Calculations on NiPt2 (space group Cmcm) with r2SCAN + spin-orbit coupling yield a Ni orbital moment for magnetization along the b axis of 0.007 μB and an orbital moment μ_L of Ni for spins parallel to the c axis of 0.002 μB.